Calculated properties

compound	space group	system	functional	remark	result
non-crystalline HfO2 with 6.7 surface OH groups per square nanometer	-	reaction BuSH → SBu* + H* (by S-H scission; BuSH = butanethiol), surface cell area 1.19 nm², p = 10 Pa	transition-state theory on rev-vdW-DF2//r2SCAN+rVV10	this method missed its lab check on sticking probabilities; one patch of a glass that a learned potential made; the product can fall back, so it assumes a further step that takes 1 s; the product is barely a minimum; with estimated vibrations	log10 of the net rate per site in s⁻¹ at 150 °C, for this reaction in the absence of competing ones -6.3; log10 of the net rate per site in s⁻¹ at 250 °C, for this reaction in the absence of competing ones -7.8; log10 of the net rate per site in s⁻¹ at 350 °C, for this reaction in the absence of competing ones -8.8; log10 of the net rate per site in s⁻¹ at 450 °C, for this reaction in the absence of competing ones -9.6
nickel monosilicide (NiSi)	Pnma, orthorhombic	freestanding 0.84 nm thick membrane with (001) surface orientation, made, conduction along [010] at 300 K, slab of 12 atomic layers cleaved to leave Si 0.59 Å above the underlying Ni plane on each face, ordered array of 5.9 F adatoms per nm² on the upper face	DFT (r2SCAN)	not checked against measurements; for the clean film: a slightly lower magnetic state may exist	ballistic conductance normalized to the clean-film value in the same crystallographic direction 0.871
InAs (F-43m) at a substitutional S doping level of 5.6×10²⁰ cm⁻³ (As-site dopant fraction x = 3.12%)	-	neutral dopants in a periodic supercell, lattice constants fixed at the undoped r2SCAN+rVV10 values, without SOC	LAK on r2SCAN geometries	not checked against measurements	calculated host bandgap before doping 0.588 eV
the reaction BI3* → BI2* + I* on Mo(110) precovered with 23.2 B per nm²	-	1.12 nm² cell	optB88-vdW//rev-vdW-DF2	not checked against measurements; an adsorbed state may be short-lived	reaction energy at infinite separation of the adsorbed species -0.65 eV
O interstitial in amorphous In-Ga-Zn-O (In:Ga:Zn = 3:2:1)	-	at a site where it rests at charge 0 as a peroxide ion, with O bonded to Ga at 1.89 Å, Ga at 2.06 Å, and O bonded to Ga at 2.08 Å, In at 2.15 Å, In at 2.34 Å, Fermi level at the conduction band minimum, against ½O2	DFT (r2SCAN)	a learned potential made the glass; not checked against measurements, and a related check on crystals missed; one site in one model	defect formation energy E^f[X^q] for q = 0 0.77 eV; defect formation energy E^f[X^q] for q = -2 -0.19 eV
reduced-density amorphous InGaZnO4 (ρ = 5.24 g cm⁻³)	-	Zn atom (bonded to 4 O at 1.94 to 2.07 Å), quenched sample no. 4, free of defects	LAK on r2SCAN geometries	such values missed their lab check; a learned potential made the glass	⁶⁷Zn quadrupole coupling C_Q (eQV_zz/h) 20.8 MHz
gaseous Bi(OMe)	-	name: methoxobismuth	B2GP-PLYP-D3(BJ)//ωB97X-D3(BJ)	not checked against measurements	vertical ionization potential 7.57 eV; adiabatic IP 7.52 eV; vertical electron affinity (VEA) 1.04 eV; adiabatic electron affinity EA_ad 1.22 eV; vertical electron detachment energy of the anion 1.21 eV
the gas-phase ligand exchange NbF5 + SiH2I2 → NbF4I + SiH2FI	-	-	transition-state theory with Eckart tunneling on CCSD(T)//ωB97X-D3(BJ)	not checked against measurements; its basis overbinds saddles with such heavy atoms, so the barrier is probably too low	log10 of the high-pressure-limit rate constant (cm³ molecule⁻¹ s⁻¹) at 100 °C -21.4; log10 of the high-pressure-limit rate constant (cm³ molecule⁻¹ s⁻¹) at 200 °C -20.0; log10 of the high-pressure-limit rate constant (cm³ molecule⁻¹ s⁻¹) at 300 °C -19.1; log10 of the high-pressure-limit rate constant (cm³ molecule⁻¹ s⁻¹) at 400 °C -18.4
CF3COOH adsorbed on fluorinated α-Al2O3(0001), with 15.3 bridging F per nm²	-	coverage 0.73 per nm², intact	r2SCAN+rVV10	-	net Bader charge of the adsorbate 0.00 e; ΔE_vac on adsorption 0.14 eV
gas-phase dissociation Et2S → CH3CH2SCH2CH2 + H	-	parent molecule: diethyl sulfide	r2SCAN-D4//ωB97X-D3(BJ)	not checked against measurements	BDE at 0 K 4.01 eV
clean W(110) surface	-	HfCl4 adsorbed on a full inhibitor layer of (dimethylamino)trimethylsilane (bound by SiMe3(NMe2) → SiC5H14N* + ½ H2; 2.0 per nm²), less one molecule per cell,, supercell area of 1.48 nm²	optB88-vdW//r2SCAN+rVV10	not checked against measurements	energy of molecular adsorption, with negative values meaning bound -3.37 eV
ordered Ga0.125Al0.875N	Cm, monoclinic	Pt replacing Al, atomically ordered alloy, substitution at the 2a Wyckoff site, 4 neighbouring N atoms, average site–N distance 1.90 Å	DFT (r2SCAN)	-	Bader charge of the Pt atom in charge state -3 -0.63 e
CH2C(CH)CH2* → CH2C(C)CH2* + H* on the Mo/N-terminated β-Mo2N(001) surface	-	-	RPBE//rev-vdW-DF2	not checked against measurements; the program warned about an electronic state	reaction energy at infinite separation of the adsorbed species -0.14 eV
zinc oxide (ZnO)	-	Au replacing Zn, charge +2, spin 1/2, about Cs symmetry, nucleus: Zn with 4 O at 1.93 to 2.05 Å, 2.03 Å from the atom with the most spin	PBEsol on HSE06 geometries	-	⁶⁷Zn quadrupolar coupling constant CQ 24.4 MHz; net unpaired spin inside the atomic Voronoi polyhedron 0.001 electrons
tetragonal lead titanate	P4mm, tetragonal	Ga replacing Ti	DFT (r2SCAN)	-	nearest-neighbour Ga–O distance, charge state -1 1.85 Å; distance of the Ga atom from the lattice site, charge -1 0.08 Å
4H-silicon carbide	-	B interstitial, 4H structure, net charge +1	DFT (r2SCAN)	such values missed their lab check; the frozen core may make Si's shifts 10 to 20% too large	initial-state Si 2p core-level shift (CLS) in binding energy vs. pristine bulk, mean over 3 atoms 2.2 Å from the defect centre 1.07 eV; initial-state Si 2p core-level shift (CLS) in binding energy vs. pristine bulk, mean over 3 atoms 2.3 Å from the defect centre 0.36 eV; initial-state Si 2p core-level shift (CLS) in binding energy vs. pristine bulk, mean over 2 atoms 3.7 Å from the defect centre 0.86 eV